Calculated properties

| compound | space group | method | shear modulus [GPa] | Young's modulus [GPa] | Poisson ratio | density [g/cm³] | hydrostatic bulk modulus [GPa] | universal anisotropy index | lab value |
|---|---|---|---|---|---|---|---|---|---|
| Ca<sub>2</sub>Na<sub>3</sub>O<sub>6</sub>Os | No. 12 | DFT (r2SCAN) | 51.6 | 128 | 0.25 | 4.78 | 82.2 | 0.57 | - |
| BaPdZn<sub>2</sub> | No. 160 | DFT (r2SCAN) | 16.7 | 45.1 | 0.35 | 6.39 | 49.6 | 1.8 | - |
| Sb<sub>2</sub>S<sub>3</sub> (antimony(III) sulfide) | No. 12 | r²SCAN+rVV10 | 10.7 | 27.5 | 0.28 | 4.41 | 16.1 | 5.6 | Sb2S3 (Pnma): bulk modulus = 26.9 GPa; Sb2S3 (stibnite, Pnma): density = 4.57 g/cm³ (298 K) |
| B<sub>2</sub>WZr | No. 38 | DFT (r2SCAN) | 185 | 447 | 0.21 | 10.5 | 251 | 0.29 | - |
| Nb<sub>5</sub>S<sub>20</sub>V<sub>3</sub> | No. 8 | r²SCAN+rVV10 | 29.7 | 71.3 | 0.20 | 3.89 | 34.3 | 1.8 | - |
| OSc<sub>3</sub>Y | No. 14 | DFT (r2SCAN) | 43.2 | 107 | 0.24 | 3.85 | 67.7 | 0.19 | - |
| Hg<sub>2</sub>Mo<sub>2</sub>O<sub>7</sub> | No. 2 | DFT (r2SCAN) | 26.7 | 66.8 | 0.25 | 7.05 | 36.9 | 3.5 | - |
| Ag<sub>2</sub>La<sub>2</sub>O<sub>2</sub>SeTe | No. 99 | DFT (r2SCAN) | 34.4 | 88.9 | 0.29 | 7.16 | 68.6 | 0.33 | - |
| HfZr3N4 | Pm-3m | DFT (r2SCAN) | 161 | 403 | 0.25 | 8.84 | 269 | 0.41 | - |
| Na2Pd(SeO4)2 | P-1 | DFT (r2SCAN) | 13.8 | 36.1 | 0.31 | 3.76 | 29.4 | 1.3 | - |
| Mg3WRh4 | I4/mmm | DFT (r2SCAN) | 86.7 | 221 | 0.27 | 9.43 | 163 | 0.10 | - |
| CaYPt | Pnma | DFT (r2SCAN) | 17.4 | 47.7 | 0.37 | 6.88 | 59.6 | 0.18 | - |
| B2 CoGa | Pm-3m | DFT (r2SCAN) | 92.7 | 238 | 0.29 | 9.17 | 186 | 0.59 | - |
| Al<sub>3</sub>Ni<sub>2</sub>V | No. 123 | DFT (r2SCAN) | 86.5 | 216 | 0.25 | 5.43 | 144 | 1.2 | - |
| Sr2Pd4InGa3 | P-4m2 | DFT (r2SCAN) | 20.2 | 56.0 | 0.39 | 7.40 | 83.9 | 0.90 | - |
| ordered La<sub>3</sub>GeTe<sub>1.5</sub>Se<sub>0.5</sub> | No. 12 | r²SCAN+rVV10 | 34.5 | 87.3 | 0.26 | 6.24 | 61.6 | 1.7 | - |
| Ba2CaCu2HgO6 | P4/mmm | DFT (r2SCAN) | 33.7 | 89.6 | 0.33 | 6.41 | 84.1 | 3.5 | Ba2CaCu2HgO6 (Hg-1212, P4/mmm): bulk modulus = 84 GPa (optimally doped) |
| Cr<sub>3</sub>Ir<sub>12</sub>Mn | No. 123 | DFT (r2SCAN) | 210 | 513 | 0.22 | 18.9 | 310 | 0.30 | - |
| S<sub>6</sub>V<sub>5</sub> | No. 163 | DFT (r2SCAN) | 67.5 | 162 | 0.20 | 4.13 | 89.3 | 0.44 | - |
| ordered NiIn<sub>0.5</sub>Ga<sub>0.5</sub> | No. 194 | DFT (r2SCAN) | 69.5 | 179 | 0.29 | 8.81 | 138 | 0.04 | - |
| Ba2Zn3Sn4Ge | P-4m2 | DFT (r2SCAN) | 23.7 | 61.3 | 0.29 | 6.45 | 49.8 | 1.0 | - |
| PbS3O10 | Pbcn | DFT (r2SCAN) | 14.4 | 37.0 | 0.28 | 4.00 | 28.0 | 0.37 | - |
| Fe<sub>4</sub>Pt<sub>5</sub>W | No. 123 | DFT (r2SCAN) | 105 | 273 | 0.30 | 16.2 | 231 | 0.68 | - |
| ordered Pd<sub>3</sub>In<sub>0.5</sub>Ga<sub>0.5</sub> | No. 123 | DFT (r2SCAN) | 36.3 | 102 | 0.40 | 11.1 | 168 | 4.1 | - |
| AlNi<sub>5</sub>Zn<sub>2</sub> | No. 139 | DFT (r2SCAN) | 70.5 | 188 | 0.33 | 8.31 | 185 | 3.8 | - |
| Rh5Sn | Cmmm | DFT (r2SCAN) | 102 | 268 | 0.31 | 12 | 240 | 0.37 | - |
| AsBa<sub>6</sub>Pt<sub>2</sub> | No. 12 | r²SCAN+rVV10 | 6.1 | 16.0 | 0.31 | 5.09 | 12.4 | 2.4 | - |
| TlF<sub>3</sub> (thallium trifluoride) | No. 62 | DFT (r2SCAN) | 34.7 | 90.0 | 0.30 | 8.67 | 65.2 | 1.9 | density = 8.65 g/cm³ (298 K) |
| Sc2PdSi2 | C2/m | DFT (r2SCAN) | 67.6 | 171 | 0.27 | 4.85 | 122 | 0.18 | - |
| BMn<sub>3</sub> | No. 63 | DFT (r2SCAN) | 117 | 261 | 0.11 | 6.77 | 112 | 0.47 | - |
| Ga<sub>3</sub>ITe<sub>3</sub> | No. 62 | r²SCAN+rVV10 | 11.6 | 28.8 | 0.24 | 5.31 | 17.0 | 1.1 | - |
| Ba2NiRhGa6 | R-3m | DFT (r2SCAN) | 37.7 | 96.7 | 0.28 | 6.62 | 74.3 | 1.2 | - |